freestanding HfO₂ membrane with (001) faces and 6 cation layers, derived from the tetragonal P42/nmc polymorph, indexed on a 3.6 × 3.6 × 5.2 Å cell, at +3% biaxial strain, bare by HSE06 on r²SCAN+rVV10 geometries (remark: not checked against measurements; it may have no barrier to the lower form; only metastable; the k-mesh can miss a band edge) → E_vac − E_CBM(bulk) averaged over both faces 2.69 eV